Within r2SCAN meta-GGA, rocksaline MgMoN2 (+6.75% shear strain between [0001] and [11-20]) is found to have a calculated smallest valence-to-conduction band gap at the same k-point of 1.712 eV.

LaSeO3Cl (P21/m) was studied in HSE06 hybrid DFT, where its calculated smallest valence-to-conduction band gap at the same k-point equals 6.374 eV.

monoclinic H4 S3 Se1 Sr2 (Cm, monoclinic) (-2% uniaxial strain along [001]) was studied in mBEEF, where its calculated smallest valence-to-conduction band gap at the same k-point equals 4.182 eV.

trigonal Cd3 S2 Te1 (P3m1, trigonal) was studied in HSE06 hybrid DFT, where its calculated smallest valence-to-conduction band gap at the same k-point equals 0.759 eV.

Within r2SCAN meta-GGA, monoclinic Mg1 Pb2 Se4 Sn1 (C2/m, monoclinic) (at 3 GPa) is found to have a calculated smallest valence-to-conduction band gap at the same k-point of 0.696 eV.

Within HISS, trigonal B2 Ga1 P3 (P3m1, trigonal) is found to have a calculated smallest valence-to-conduction band gap at the same k-point of 2.526 eV, a harmonic average of the effective mass of holes over crystal directions of 0.279 m_0, a Voigt–Reuss–Hill shear modulus of 116.3 GPa, a modulus of elasticity (Hill average) of 273.0 GPa, a single-crystal elastic constant C11 of 291.5 GPa and a single-crystal elastic constant C12 of 52.82 GPa.

Within DD-RSH-CAM+SOC, monoclinic ordered Mo0.5W0.5Se1.75S0.25 (Cm, monoclinic) (-1.5% uniaxial strain along [001], other dimensions held) is found to have a calculated smallest valence-to-conduction band gap at the same k-point of 1.217 eV.

rhombohedral ordered In0.5Al0.5P0.75Sb0.25 (R3m, rhombohedral) (+2% biaxial strain in the (11-20) plane, other dimensions held) was studied in HSE06 hybrid DFT, where its calculated smallest valence-to-conduction band gap at the same k-point equals 0.851 eV, its E_strained − E_unstrained equals 10.12 meV per atom and its mean in-plane stress (negative in compression) equals 3.094 GPa.